formula & space group & system & theory & modulus of rigidity (Hill average) [GPa] & Hill-averaged Young's modulus [GPa] & elastic stiffness constant C11 [GPa] & elastic stiffness constant C12 [GPa] & elastic stiffness constant C13 [GPa] & elastic stiffness constant C33 [GPa] & experiment \\
\hline
hexagonal titanium mononitride & P6̄m2 & fixed MoN cell & SevenNet-l3i5 (machine-learned potential) & 137.7 & 342.7 & 496.1 & 175.1 & -14.36 & 729.1 & unstrained TiN (Fm-3m): shear modulus 210 GPa (polycrystal, 298 K), Young's modulus 350 GPa \\